Calculated properties

Q: What does r2SCAN give for tetragonal In2Ni9Cr (No. 123)?
A: The bandwidth of hyperbolic dispersion is 0.00 eV and the ⟨ε_2^inter⟩ (800–2500 nm) is 68.